Compound, Space group, Theory, Cell volume per atom [Å^3/atom]
Pd2In3, P-3m1, PET-OMAD-S (machine-learned potential), 19.6